First-principles data

DFT (PBE) predicts that a (001)-oriented surface of palladium ditelluride in Pa$\bar{3}$, no. 205 (thickness t = 6.7 Å) has a γ$_{surf}$ of 0.2 J/m².

DFT (PBEsol) gives a (001)-oriented surface of MnP-type palladium monosilicide in Pnma, no. 62 (thickness t = 18.3 Å) a γ$_{surf}$ of 1.8 J/m².

DFT (PBE) gives a (100)-oriented surface of CaMnBi$_2$ in P4/nmm, no. 129 (thickness t = 6.8 Å) (remark: not the ground state; doubtful: it includes the strain energy of another functional's geometry) a γ$_{surf}$ of 0.7 J/m².

DFT-LDA gives a (100)-oriented surface of YCuAs$_2$ in P4/nmm, no. 129 (thickness t = 7.7 Å) (remark: doubtful: it includes the strain energy of another functional's geometry) a γ$_{surf}$ of 1.4 J/m².

SevenNet-l3i5 (machine-learned potential) predicts that a (100)-oriented surface of PdNiSi$_2$ in Pmn2$_1$, no. 31 (thickness t = 11.9 Å) has a γ$_{surf}$ of 1.4 J/m².

DFT-LDA gives a (11$\bar{2}$0)-oriented surface of GaAlN$_2$ in R$\bar{3}$m, no. 166 (thickness t = 8.9 Å) (remark: doubtful: it includes the strain energy of another functional's geometry) a γ$_{surf}$ of 2.6 J/m².

PET-MAD-S 1.6 (machine-learned potential) gives a (100)-oriented surface of Mo$_2$Ga$_5$ in P4/mbm, no. 127 (thickness t = 9.1 Å) a γ$_{surf}$ of 1.6 J/m².

DFT (PBEsol) gives a (100)-oriented surface of tetragonal strontium titanium trioxide (thickness t = 8.2 Å) a γ$_{surf}$ of 1.1 J/m².

DFT (PBE) predicts that a (100)-oriented surface of RuNiGe$_2$ in P2$_1$, no. 4 (thickness t = 4.8 Å) has a γ$_{surf}$ of 1.3 J/m².

DFT (PBE) gives the (11-20) surface of Ti4Al2CN in P-3m1 (4.5 Å film) a γ$_{surf}$ of 2.3 J/m².

PET-OMat-S (machine-learned potential) predicts that a (001)-oriented surface of rocksalt hafnium(III) nitride (thickness t = 11.3 Å) has a γ$_{surf}$ of 1.2 J/m².

MS2 predicts that a (010)-oriented surface of GeSiO$_4$ in Cmmm, no. 65 (thickness t = 12.3 Å) (remark: doubtful: it includes the strain energy of another functional's geometry) has a γ$_{surf}$ of 1.2 J/m².

PET-MAD-S 1.6 (machine-learned potential) predicts that the (11-20) surface of NaTiAsCl in R3m (5.2 Å film) has a γ$_{surf}$ of 0.4 J/m².

DFT (PBEsol) gives the (11-20) surface of NaBiF4 in R-3m (6.2 Å film) (remark: doubtful: it includes the strain energy of another functional's geometry) a γ$_{surf}$ of 0.3 J/m².

DFT (PBE) gives the (010) surface of Ni2Si in Pnma (7.4 Å film) (remark: doubtful: it includes the strain energy of another functional's geometry) a γ$_{surf}$ of 2.0 J/m².

DFT (PBE) gives the (010) surface of Zn3SSeTe in Cm (4.1 Å film) a γ$_{surf}$ of 0.2 J/m².

DFT-LDA gives a (11$\bar{2}$0)-oriented surface of Co$_2$NiSi$_6$ in P$\bar{3}$m1, no. 164 (thickness t = 7.5 Å) (remark: doubtful: it includes the strain energy of another functional's geometry) a γ$_{surf}$ of 2.0 J/m².

DFT-LDA predicts that the (100) surface of Au3In in Pmmn (9.4 Å film) (remark: doubtful: it includes the strain energy of another functional's geometry) has a γ$_{surf}$ of 1.0 J/m².

DFT-LDA predicts that a (0001)-oriented surface of ilmenite-type lithium metaniobate (thickness t = 18.9 Å) (remark: doubtful: it includes the strain energy of another functional's geometry) has a γ$_{surf}$ of 0.4 J/m².

optB88-vdW gives a (10$\bar{1}$0)-oriented surface of Ti$_2$NbCN$_2$ in P$\bar{3}$m1, no. 164 (thickness t = 5.3 Å) (remark: doubtful: it includes the strain energy of another functional's geometry) a γ$_{surf}$ of 2.9 J/m².

DFT (PBE) gives the (010) surface of Nb2AsP in Imm2 (3.4 Å film) (remark: doubtful: it includes the strain energy of another functional's geometry) a γ$_{surf}$ of 1.8 J/m².

PET-OMat-S (machine-learned potential) predicts that a (11$\bar{2}$0)-oriented surface of HfZr in P$\bar{6}$m2, no. 187 (thickness t = 9.5 Å) has a γ$_{surf}$ of 1.8 J/m².

SevenNet-l3i5 (machine-learned potential) predicts that a (100)-oriented surface of Ca$_6$AuMg in C2/m, no. 12 (thickness t = 11.8 Å) has a γ$_{surf}$ of 0.2 J/m².

MACE-MPA-0 (machine-learned potential) gives a (11$\bar{2}$0)-oriented surface of HfZrCN in R3m, no. 160 (thickness t = 9.7 Å) a γ$_{surf}$ of 2.8 J/m².